We ran r2SCAN on AgCaLa (P-62m) and found that its La NQCC (absolute value) is 17.2 MHz and its highest-frequency La NQR line is 3.29 MHz. When Rb4NaCu3F12 (I4/mmm) is calculated with r2SCAN, the Na NQCC (absolute value) is 1.81 MHz and the highest-frequency Na NQR line is 0.904 MHz. When Br2HgI2In4 (C2/m) is calculated with r2SCAN+rVV10, the Br NQCC (absolute value) is 63.9 MHz and the highest-frequency Br NQR line is 32.2 MHz. We ran r2SCAN+rVV10 on α-Ge2Hg3K2S8 and found that its Ge NQCC (absolute value) is 16.9 MHz and its highest-frequency Ge NQR line is 2.64 MHz. When SrVGe3 (P63/mmc) is calculated with r2SCAN, the V NQCC (absolute value) is 2.86 MHz, the highest-frequency V NQR line is 0.612 MHz, the Ge-site Vzz is 3.58 ×10²¹ V/m², the ηQ(Ge) is 0.46, the Ge NQCC (absolute value) is 17.0 MHz and the highest-frequency Ge NQR line is 2.78 MHz. When Br6CsNiV (C2) is calculated with r2SCAN+U+rVV10, the Ni NQCC (absolute value) is 3.22 MHz, the highest-frequency Ni NQR line is 1.63 MHz, the V-site Vzz is 6.47 ×10²¹ V/m², the ηQ(V) is 0.84, the V NQCC (absolute value) is 8.14 MHz and the highest-frequency V NQR line is 1.61 MHz. When CuMg3Pt3Zn2 (P-62m) is calculated with r2SCAN, the Cu NQCC (absolute value) is 23.1 MHz, the highest-frequency Cu NQR line is 11.5 MHz, the Zn-site Vzz is 1.51 ×10²¹ V/m², the ηQ(Zn) is 0.00, the Zn NQCC (absolute value) is 4.44 MHz and the highest-frequency Zn NQR line is 1.33 MHz. We ran r2SCAN on UCo4B4 (P42/nmc) and found that its B NQCC (absolute value) is 0.740 MHz and its highest-frequency B NQR line is 0.372 MHz.